We ran HSE on the Ta-Pt-Sn compound TaPt6Sn (P4/mmm, no. 123) and found that its average volume per atom is 15.9 Å³ per atom.

We ran GGA-PBEsol on Cd2Al3GaS8 (cadmium aluminum gallium sulfide) (C2, no. 5) and found that its average volume per atom is 22.1 Å³ per atom.

When BaCa3S4 (barium calcium sulfide) (Cmmm, no. 65) (ordered, space group Cmmm) is calculated with GGA-PBEsol, the average volume per atom is 24.9 Å³ per atom.

When B2GaAl2N5 (I-4m2, no. 119) is calculated with GGA-PBEsol, the average volume per atom is 8.6 Å³ per atom.